First-principles data

When selenium on the boron site in InNiRh2B (space group No. 10) (1 of 6 replaced) is calculated with HSEsol, the electronic density of states near the Fermi level (within about 0.4 eV) is 0.294 states/eV per atom. We ran DFT-PBEsol on a neutral vacant palladium site in In7Pd2Ca (space group No. 139) (supercell size: 30 atoms) and found that its electronic density of states near the Fermi level (within about 0.4 eV) is 0.397 states/eV per atom. When a neutral vacant zirconium site (site 2 of 5) in Al3AgZr12 (space group No. 123) (supercell size: 32 atoms) is calculated with hybrid DFT (HSE06), the electronic density of states near the Fermi level (within about 0.4 eV) is 0.735 states/eV per atom. When Ni2Ge (space group No. 189) is calculated with DFT (LDA), the electronic density of states near the Fermi level (within about 0.4 eV) is 0.480 states/eV per atom. We ran hybrid DFT (HSE06) on a neutral molybdenum antisite on the zirconium site (site 2 of 2) in MoNb2Zr3N6 (space group No. 187) (supercell size: 48 atoms) and found that its electronic density of states near the Fermi level (within about 0.4 eV) is 0.307 states/eV per atom. When yttrium on the indium site (6-fold site) in In3Ni2 (space group No. 164) (with 16.7% yttrium) is calculated with vdW-DF2, the electronic density of states near the Fermi level (within about 0.4 eV) is 0.491 states/eV per atom. We ran DFT (r2SCAN) on lead on the niobium site in Co8Nb2TaTi (space group No. 115) (1 of 4 replaced) and found that its electronic density of states near the Fermi level (within about 0.4 eV) is 1.067 states/eV per atom, its degree of spin polarisation around EF is -7.59 % and its maximum local spin moment is 1.428 μB. We ran rev-vdW-DF2 on Hf substituting for Ta in TiTaCo2Al4 (space group P4mm) (1 in 4) and found that its electronic density of states near the Fermi level (within about 0.4 eV) is 0.704 states/eV per atom. When LaCu2Sb2 (space group Cmme) is calculated with r2SCAN-L, the electronic density of states near the Fermi level (within about 0.4 eV) is 0.290 states/eV per atom. We ran DFT (r2SCAN) on ZnIrLa (space group No. 189) and found that its electronic density of states near the Fermi level (within about 0.4 eV) is 0.471 states/eV per atom. When gallium on the aluminum site in BiAlLa6 (space group No. 123) (1 of 4 replaced) is calculated with DFT (r2SCAN), the electronic density of states near the Fermi level (within about 0.4 eV) is 1.179 states/eV per atom. When hafnium on the gold site in β-AuTi3 (1 of 8 replaced) is calculated with DFT (LDA), the electronic density of states near the Fermi level (within about 0.4 eV) is 1.274 states/eV per atom. We ran DFT-PBEsol on Al3Ag3WTi (space group No. 47) and found that its electronic density of states near the Fermi level (within about 0.4 eV) is 0.686 states/eV per atom. When platinum on the palladium site (site 2 of 3) in Pd5Ir (space group No. 187) (1 of 45 replaced) is calculated with DFT (r2SCAN), the electronic density of states near the Fermi level (within about 0.4 eV) is 1.673 states/eV per atom. When Pt16Ni2Nb9 (space group No. 12) (far configuration) is calculated with hybrid DFT (HSE06), the electronic density of states near the Fermi level (within about 0.4 eV) is 0.455 states/eV per atom. When NiAl7 (space group Fm-3m) is calculated with BEEF-vdW (remark: doubtful), the electronic density of states near the Fermi level (within about 0.4 eV) is 0.465 states/eV per atom. When nickel on the platinum site (next to 6 Pt and 6 Sc) in Pt2Sc (space group No. 70) (1 of 16 replaced) is calculated with DFT (r2SCAN), the electronic density of states near the Fermi level (within about 0.4 eV) is 0.349 states/eV per atom. When a neutral vacant titanium site (site 1 of 5) in Sn3InTi12 (space group No. 47) (supercell size: 32 atoms) is calculated with DFT (r2SCAN), the electronic density of states near the Fermi level (within about 0.4 eV) is 1.356 states/eV per atom. When FeYSi (space group No. 129) is calculated with vdW-DF-C09, the electronic density of states near the Fermi level (within about 0.4 eV) is 0.878 states/eV per atom. When a neutral bismuth antisite on the tellurium site (site 2 of 2) in Bi3Sc8AsTe4 (space group No. 166) (supercell size: 32 atoms) is calculated with DFT-PBEsol, the electronic density of states near the Fermi level (within about 0.4 eV) is 0.489 states/eV per atom. When a neutral Y interstitial in Y8SiSe3S4 (space group R-3m) (32-atom cell) is calculated with hybrid DFT (HSE06), the electronic density of states near the Fermi level (within about 0.4 eV) is 0.362 states/eV per atom. When hafnium on the scandium site in Al3ZnSc2 (space group No. 166) (1 of 8 replaced) is calculated with DFT (r2SCAN), the electronic density of states near the Fermi level (within about 0.4 eV) is 0.609 states/eV per atom. When a neutral Ta-on-W antisite in Zr2TaWC4 (space group P2/m) (32-atom cell) is calculated with DFT-PBEsol, the electronic density of states near the Fermi level (within about 0.4 eV) is 0.290 states/eV per atom. When niobium on the magnesium site in V2MgO4 (space group No. 141) (1 of 4 replaced) is calculated with r2SCAN+D3(BJ) (remark: not the ground state; doubtful: the cell's symmetry or starting geometry may have kept it from a lower structure), the electronic density of states near the Fermi level (within about 0.4 eV) is 0.443 states/eV per atom.